DFT results

Ta₂O₅ [Pmm2], +0.5% uniaxial strain parallel to [001] | r²SCAN | maximum first-shell bond length around tantalum: 2.374 angstrom | avg. transverse strain εT: -0.183 %